{"formula": "Li2AuInCl6", "sg": "R3", "xc": "GGA-PBEsol", "Debye temperature (elastic) [K]": 163.1}
{"formula": "Zr2GaSi2", "sg": "C2/c", "xc": "GGA-PBEsol", "Debye temperature (elastic) [K]": 405.2}
{"formula": "ordered Mg0.25Cd0.5Hg0.25Te", "sg": "I-42m", "xc": "GGA-PBEsol", "Debye temperature (elastic) [K]": 155.9}
{"formula": "Mo2RhCu", "sg": "P4/mmm", "xc": "GGA-PBEsol", "Debye temperature (elastic) [K]": 412.4}
{"formula": "Ga2SiSe", "sg": "I-42d", "xc": "GGA-PBEsol", "Debye temperature (elastic) [K]": 323.6}
{"formula": "Ba3RaPd2O6", "sg": "C2", "xc": "PET-MAD-S 1.6 (machine-learned potential)", "Debye temperature (elastic) [K]": 312.9}
{"formula": "PbGe7", "sg": "Pmm2", "xc": "GGA-PBEsol", "Debye temperature (elastic) [K]": 279.7}
{"formula": "Rh2PtCuAl4", "sg": "C222", "xc": "HSE", "Debye temperature (elastic) [K]": 447.9}
{"formula": "Ga3Al2AsBi4", "sg": "Imm2", "xc": "GGA-PBEsol", "Debye temperature (elastic) [K]": 201.4}
{"formula": "TlMgGaCl6", "sg": "P312", "xc": "HSE", "Debye temperature (elastic) [K]": 176.7}
{"formula": "ordered In0.75Ga0.25P0.75Sb0.25", "sg": "Pm", "xc": "GGA-PBEsol", "Debye temperature (elastic) [K]": 274.8}
{"formula": "Nb2WSi6", "sg": "C222", "xc": "GGA-PBEsol", "Debye temperature (elastic) [K]": 639.0}
{"formula": "LaNiCuGa", "sg": "R3m", "xc": "GGA-PBEsol", "Debye temperature (elastic) [K]": 269.7}
{"formula": "Ir2RhZn", "sg": "I-4m2", "xc": "GGA-PBEsol", "Debye temperature (elastic) [K]": 385.1}
{"formula": "YPtAs", "sg": "P-6m2", "xc": "GGA-PBEsol", "Debye temperature (elastic) [K]": 267.6}
{"formula": "Ir2Cu", "sg": "I4/mmm", "xc": "GGA-PBEsol", "Debye temperature (elastic) [K]": 379.2}